{"compound": "(010)-oriented Sr2ZnNAs surface", "space_group": "P2_1/m, #11", "system": "8.0 Å thick film", "method": "DFT-r2SCAN", "VBM depth below vacuum [eV]": 3.56}